DFT results

At the r2SCAN level, AuKCsH₃ (No. 194) shows an average net Bader charge per Cs atom of 0.77 e, an average net Bader charge per K atom of 0.80 e, an average net Bader charge per Au atom of -0.32 e and an average net Bader charge per H atom of -0.42 e.
At the r2SCAN level, Ga₄Zn (No. 69) shows an average net Bader charge per Zn atom of 0.04 e and an average net Bader charge per Ga atom of -0.01 e.
At the r2SCAN level, Pd₂YLa (No. 11) shows an average net Bader charge per La atom of 1.36 e, an average net Bader charge per Y atom of 1.65 e and an average net Bader charge per Pd atom of -1.50 e.
At the r2SCAN level, rhombohedral UCaO₄ shows an average net Bader charge per Ca atom of 1.63 e, an average net Bader charge per U atom of 3.00 e and an average net Bader charge per O atom of -1.16 e.